First-principles data

formula & system & theory & remark & result \\
\hline
the reaction Ru(PhEt)(chd)* + O* → Ru(cyclo[CH2CHCHCHCHCH])(PhEt)* + OH* on Ru(10-15) & PhEt: ethylbenzene, chd: 1,3-cyclohexadiene & r2SCAN+rVV10//rev-vdW-DF2 & this method puts whole depositions too far uphill; a bond is so stretched that an adsorbate may be little more than its pieces & reaction energy for separately adsorbed reactants and products -0.09 eV \\
bare Mo(110) & reaction C2H5S* + H2 → EtSH + H* at a full inhibitor layer of ethanethiol (bound by EtSH → C2H5S* + ½ H2; 5.9 per nm²), 1.54 nm² cell & optB88-vdW//r2SCAN+rVV10 & r2SCAN+rVV10 missed its lab check on layers' densities and losses & reaction energy from the separated reactants to the adsorbed products 0.83 eV; reaction energy to the fully separated products, referenced to the separated reactants 1.61 eV; ΔE_des (gaseous product) 0.79 eV \\